Simulation summary

When Cu incorporated on the Zn sublattice in perovskite ZnGeO<sub>3</sub> in Pnma (1 in every 8 substituted) is calculated with PBEsol, the substitution energy E<sub>sub</sub> is 2.35 eV.

We ran PBEsol on In substituting for Ge in LaIr2SnGe in P4/nmm (1 in 8) and found that its substitution energy E<sub>sub</sub> is 1.05 eV.

We ran HSE06 on Sn incorporated on the Ga sublattice (site 2 of 2) in orthorhombic ordered Ga<sub>0.375</sub>Al<sub>0.625</sub>P in Amm2 (1 in every 6 substituted) (remark: doubtful) and found that its substitution energy E<sub>sub</sub> is 2.14 eV.

When As substituting for P in La3Rh9P2 in P-3m1 (1 in 4) is calculated with PET-OMat-S (machine-learned potential), the substitution energy E<sub>sub</sub> is 1.29 eV.

We ran HSE06 on Au incorporated on the Ni sublattice (site 2 of 3) in orthorhombic CoNi<sub>5</sub> in Cmmm (1 in every 30 substituted) (remark: doubtful: it includes the strain energy of another functional's geometry) and found that its substitution energy E<sub>sub</sub> is 0.89 eV.

We ran PBEsol on C incorporated on the Ge sublattice in monoclinic ordered Ge<sub>0.125</sub>Si<sub>0.875</sub> in P2/c (1 in every 4 substituted) and found that its substitution energy E<sub>sub</sub> is 1.06 eV.

When Te substituting for Cl in KO2Cl in Cmcm (1 in 8) is calculated with r2SCAN, the substitution energy E<sub>sub</sub> is -1.59 eV.

We ran MACE-MPA-0 (machine-learned potential) on Se incorporated on the Ge sublattice in thortveitite-type Sc<sub>2</sub>Ge<sub>2</sub>O<sub>7</sub> in C2/m (1 in every 8 substituted) and found that its substitution energy E<sub>sub</sub> is 4.27 eV.

When N incorporated on the O sublattice (4-fold site) in rhombohedral SrPuO<sub>4</sub> in R-3m (1 in every 16 substituted) is calculated with PBEsol, the substitution energy E<sub>sub</sub> is 3.97 eV.

We ran r²SCAN+SOC on Pd incorporated on the Ag sublattice in tetragonal AgInGa<sub>5</sub> in P4/mmm (1 in every 8 substituted) (remark: doubtful: it includes the strain energy of another functional's geometry) and found that its substitution energy E<sub>sub</sub> is -1.29 eV.

We ran HSE06 on Sr incorporated on the Ba sublattice in tetragonal Ba<sub>2</sub>ZnAl<sub>7</sub> in P-4m2 (1 in every 8 substituted) (remark: doubtful: it includes the strain energy of another functional's geometry) and found that its substitution energy E<sub>sub</sub> is 0.12 eV.

When N substituting for P (site 3 of 3) in In3Al2P3Sb2 in Cm (1 in 9) is calculated with vdW-DF (remark: doubtful: it includes the strain energy of another functional's geometry), the substitution energy E<sub>sub</sub> is 0.48 eV.

When Li incorporated on the Nb sublattice in cubic BaNbO<sub>3</sub> (1 in every 8 substituted) is calculated with r2SCAN, the substitution energy E<sub>sub</sub> is -0.48 eV.

We ran MACE-MPA-0 (machine-learned potential) on Si substituting for As (next to 1 Al and 3 Ga) in Ga2Al2N3As in P1 (1 in 4) and found that its substitution energy E<sub>sub</sub> is 1.01 eV.

When Al incorporated on the Sn sublattice in tetragonal Mg<sub>7</sub>Sn in I4/mmm (1 in every 9 substituted) is calculated with PBEsol, the substitution energy E<sub>sub</sub> is 0.68 eV.

When Cu substituting for Fe in SrFe2In3 in Cmcm (1 in 8) is calculated with MACE-MPA-0 (machine-learned potential) (remark: not the ground state), the substitution energy E<sub>sub</sub> is -0.64 eV.

When Co incorporated on the Mn sublattice in Heusler MnRh<sub>2</sub>Al (1 in every 8 substituted) is calculated with r2SCAN, the substitution energy E<sub>sub</sub> is 0.70 eV.

We ran rMS-RPBEl on Ga substituting for Ge (next to 6 Pd and 3 Pt) in PdPtGe in P31m (1 in 9) (remark: doubtful: it includes the strain energy of another functional's geometry) and found that its substitution energy E<sub>sub</sub> is -0.12 eV.

When Ge incorporated on the Pb sublattice in pyrite-type PbO<sub>2</sub> (1 in every 16 substituted) is calculated with PBEsol, the substitution energy E<sub>sub</sub> is -1.80 eV.

We ran PBEsol on Cd incorporated on the In sublattice (site 6 of 7) in orthorhombic In<sub>7</sub>P<sub>4</sub>As<sub>2</sub>Sb in Imm2 (1 in every 14 substituted) and found that its substitution energy E<sub>sub</sub> is 0.71 eV.

When Sn incorporated on the Al sublattice in tetragonal MgZr<sub>6</sub>Al in P4/mmm (1 in every 4 substituted) is calculated with PET-OMat-S (machine-learned potential), the substitution energy E<sub>sub</sub> is -0.34 eV.

When Si incorporated on the Ga sublattice (10-fold site) in orthorhombic La<sub>3</sub>Ga<sub>3</sub>Al<sub>8</sub> in Immm (1 in every 9 substituted) is calculated with PBEsol, the substitution energy E<sub>sub</sub> is 0.31 eV.

When Pb incorporated on the Ca sublattice in orthorhombic CaF<sub>2</sub> in Pnma (1 in every 8 substituted) is calculated with HSE06 (remark: doubtful: it includes the strain energy of another functional's geometry), the substitution energy E<sub>sub</sub> is 5.17 eV.

When Cd incorporated on the Ti sublattice in orthorhombic BaTiO<sub>3</sub> (1 in every 8 substituted) is calculated with MACE-MPA-0+D3(BJ) (machine-learned potential), the substitution energy E<sub>sub</sub> is 8.43 eV.

We ran MACE-MPA-0 (machine-learned potential) on Ag incorporated on the Pd sublattice in trigonal Ca<sub>6</sub>Pd<sub>2</sub>Ge in P31m (1 in every 6 substituted) and found that its substitution energy E<sub>sub</sub> is 0.82 eV.

When Al incorporated on the Cu sublattice in monoclinic Li<sub>2</sub>CuRhO<sub>4</sub> in P2/m (1 in every 4 substituted) is calculated with r2SCAN, the substitution energy E<sub>sub</sub> is -6.40 eV.

We ran PBEsol on Mg incorporated on the Ag sublattice in tetragonal IrAgCu<sub>6</sub> in P4/mmm (1 in every 4 substituted) and found that its substitution energy E<sub>sub</sub> is -0.48 eV.

When Sn incorporated on the Te sublattice in wurtzite ZnTe in P6<sub>3</sub>mc (1 in every 18 substituted) is calculated with HSE06 (remark: doubtful: it includes the strain energy of another functional's geometry), the substitution energy E<sub>sub</sub> is 3.53 eV.

We ran PET-OMat-S (machine-learned potential) on Pb substituting for Ag in RhAgF6 in R-3 (1 in 4) and found that its substitution energy E<sub>sub</sub> is -3.63 eV.

We ran PBEsol on Si incorporated on the Ga sublattice (site 2 of 3) in monoclinic ordered In<sub>0.5</sub>Ga<sub>0.5</sub>N in Pm (1 in every 6 substituted) and found that its substitution energy E<sub>sub</sub> is -0.81 eV.

We ran PBEsol on Bi incorporated on the Ag sublattice in rhombohedral Ag<sub>3</sub>NO<sub>3</sub>Se in R3c (1 in every 12 substituted) and found that its substitution energy E<sub>sub</sub> is 0.31 eV.

When P incorporated on the As sublattice in monoclinic La<sub>4</sub>BiAs<sub>2</sub> in P2<sub>1</sub>/m (1 in every 8 substituted) is calculated with PBEsol, the substitution energy E<sub>sub</sub> is -0.17 eV.